Computed values

* Ga4P3As [Amm2], at 1.5 GPa: DFT (r2SCAN) (remark: without LO-TO splitting) highest Γ-point phonon frequency 371 cm⁻¹
* TiZr3Se8 [Amm2]: SevenNet-l3i5 (machine-learned potential) (remark: doubtful: it relaxed to a cell whose proportions differ from the given one's by over 8%; without LO-TO splitting) highest Γ-point phonon frequency 296 cm⁻¹
* Pb2SnTiO6 [Fm-3m]: DFT (PBEsol) (remark: without LO-TO splitting) highest Γ-point phonon frequency 801 cm⁻¹
* Y3InC [Pm-3m], +1.2% biaxial strain in the (110) plane: PET-OMat-S (machine-learned potential) (remark: without LO-TO splitting) highest Γ-point phonon frequency 317 cm⁻¹